r²SCAN gives an O atom (neighbours Ga at 1.83 Å (which has 4 O), Zn at 1.91 Å (4 O), In at 2.13 Å (5 O); 3.3 Å from the defect) at an O vacancy holding one H (charge -1; as H on metal; the missing O was bonded to 1 Ga and 2 Zn; nearest metals Ga at 1.6 Å, Zn at 2.4 Å, Zn at 2.8 Å, Zn at 3.3 Å and Ga at 3.3 Å) in a-InGaZnO₄ at a low density of 5.53 g/cm³ (remark: not checked against measurements; a learned potential made the glass; metals trap two of the electrons, and in HSE06 such forms are almost never as stable as charge +1; without the cell's charged background, about 0.2 eV higher per unit of positive charge; with the core hole its sign may differ) an initial-state O 1s core-level shift (CLS) from the mean O binding energy in the defect-free film of -0.71 eV and an initial-state O 1s core-level binding energy shift relative to the same atom in the defect-free structure of -1.22 eV.